Simulation summary

Crystal & Theory & Result \\
\hline
ScS(100)/ZnGeO3(0001) stack & r2SCAN+rVV10 & shortest interatomic distance across the interface 2.15 Å; interfacial dipole -0.58 eV \\
Fe(110)/AgGaSe2(110) stack & r2SCAN+rVV10 & shortest interatomic distance across the interface 2.39 Å; interfacial dipole 0.58 eV \\
Ti2AlC(0001)/BaCu2Se2(100) stack & r2SCAN+rVV10 & shortest interatomic distance across the interface 2.47 Å \\
P63/mmc Ho(0001) on P-3m1 ZrSe2(0001) & r2SCAN+rVV10 & shortest interatomic distance across the interface 2.70 Å; interfacial dipole -1.93 eV \\
Pm-3m ScRh3(111) on P-3m1 SrMg2Bi2(0001) & r2SCAN+rVV10 & shortest interatomic distance across the interface 2.61 Å; interfacial dipole 1.17 eV \\
Pm-3m ZrRh3(100) on Pm-3m BaZrO3(100) & r2SCAN+rVV10 & shortest interatomic distance across the interface 2.20 Å; interfacial dipole 2.12 eV \\
Fm-3m TaN(100) on P4/nmm SrHBr(001) & r2SCAN+rVV10 & shortest interatomic distance across the interface 3.07 Å; interfacial dipole 1.10 eV \\
P63/mmc Ti2AlC(0001) on Pnma Fe3C(010) & r2SCAN+rVV10 & shortest interatomic distance across the interface 2.19 Å \\
PdSi(101)/InGaAs2(112) [zincblende (110)] stack & r2SCAN+rVV10 & shortest interatomic distance across the interface 2.44 Å; interfacial dipole 0.26 eV \\
NdPt2(111)/ZnSb2O6(101) stack & r2SCAN+rVV10 & shortest interatomic distance across the interface 2.15 Å; interfacial dipole -2.35 eV \\
Fm-3m TaC(100) on R-3m RbErS2(10-11) & r2SCAN+rVV10 & shortest interatomic distance across the interface 2.76 Å; interfacial dipole 1.81 eV \\
TiSi(001)/YVO4(100) stack & r2SCAN+rVV10 & shortest interatomic distance across the interface 1.92 Å; interfacial dipole -0.52 eV \\
Au(110)/ZnSe(110) stack & r2SCAN+rVV10 & shortest interatomic distance across the interface 2.55 Å; interfacial dipole 0.06 eV \\
TaB2(10-11)/Li3P(10-10) stack & r2SCAN+rVV10 & shortest interatomic distance across the interface 1.99 Å; interfacial dipole 1.93 eV \\
ScB12(110)/ZnPtF6(01-12) stack & r2SCAN+rVV10 & shortest interatomic distance across the interface 1.31 Å; interfacial dipole -2.36 eV \\
HfC(100)/Pb2ZrTiO6(100) [perovskite (110)] stack & r2SCAN+rVV10 & shortest interatomic distance across the interface 2.07 Å; interfacial dipole 0.30 eV \\